With WC, we obtain for a two-dimensional (2D) nanosheet of ZrPtSe2Te2 (ε_biax = -1.5% in plane) (remark: doubtful) a VBM depth below vacuum of 4.64 eV. Calculations on a sheet of CdI2 with DFT (PBE) yield a VBM depth below vacuum of 6.22 eV. Calculations on a two-dimensional (2D) nanosheet of germanium selenide with DFT (PBE) yield a VBM depth below vacuum of 4.90 eV. With DFT (LDA), we obtain for a two-dimensional (2D) nanosheet of SnSSe (constrained to the PtSSe lattice) (remark: doubtful) a VBM depth below vacuum of 6.11 eV. Calculations on a two-dimensional (2D) nanosheet of ordered Sn0.5Ge0.5Sb2Te4 (+0.8% in-plane uniaxial strain perpendicular to the shortest lattice vector) with DFT (PBE) (remark: doubtful: the k-points may have missed a band edge, or a crossing of bands) yield a VBM depth below vacuum of 5.10 eV. Calculations on a two-dimensional (2D) nanosheet of ordered In0.5Ga0.5S with DFT (r2SCAN) (remark: doubtful) yield a VBM depth below vacuum of 6.78 eV. With DFT (PBE), we obtain for a sheet of InTe a VBM depth below vacuum of 5.42 eV. With DFT (PBE), we obtain for a sheet of BiSb3Te6 a VBM depth below vacuum of 5.12 eV. With DFT (PBE), we obtain for a two-dimensional (2D) nanosheet of Ge2Bi3SbTe8 (ε_biax = +3% in plane) a VBM depth below vacuum of 5.21 eV. With rev-vdW-DF2, we obtain for a two-dimensional (2D) nanosheet of GeSc2Se4 (remark: doubtful) a VBM depth below vacuum of 5.24 eV. Calculations on a two-dimensional (2D) nanosheet of MgSn5O6 with PBE0@PBE (remark: doubtful) yield a VBM depth below vacuum of 6.05 eV. Calculations on a two-dimensional (2D) nanosheet of tin monoselenide (ε_biax = +2.25% in plane) with HSEsol yield a VBM depth below vacuum of 5.02 eV.